Crystal	Space group	Case	Functional	Result
rhombohedral Rb<sub>4</sub>AgH<sub>5</sub>	R-3m	constrained to the Rb<sub>4</sub>KH<sub>5</sub> lattice	HSE06	mean distance to the nearest neighbour 2.942 Å; mean distance from the Ag site to its 6 nearest neighbours 2.642 Å
monoclinic Cs<sub>4</sub>PtO<sub>4</sub>	C2/m	(001) biaxial strain, ε<sub>∥</sub> = +3%, ε<sub>⊥</sub> = 0	r2SCAN	mean distance to the nearest neighbour 2.407 Å; shortest distance from O to its first shell of neighbours 1.953 Å; longest distance from O to its first shell of neighbours 1.953 Å
monoclinic MgCuGaTe<sub>3</sub>	Cm	constrained to the MgCuInTe<sub>3</sub> lattice	HSE06	mean distance to the nearest neighbour 2.685 Å; mean distance from the Ga site to its 4 nearest neighbours 2.705 Å
trigonal Hg<sub>2</sub>Mg<sub>6</sub>S<sub>7</sub>Se	P3m1	constrained to the Hg<sub>2</sub>Cd<sub>6</sub>S<sub>7</sub>Se lattice	r2SCAN	mean distance to the nearest neighbour 2.545 Å; mean distance from the Mg site to its 4 nearest neighbours 2.548 Å